Computed values

BaSrZr2O6 [Imm2] / TASK / calculated excess of the least direct gap over the band gap in TASK 0.07 eV
N₂OSi₂ [#87] / DD-r2SCANH / calculated band gap 8.2 eV
BiEuFSe₂ [#129] / r²SCAN / density 7.32 g/cm³ / cohesive energy 4.02 eV/atom / states at Fermi level 1.00 per eV per atom
Co₂LiSe₂ [#164] / r²SCAN / density 5.33 g/cm³ / energy above competing phases 138 meV/atom / cohesive energy 3.69 eV/atom / states at Fermi level 0.26 per eV per atom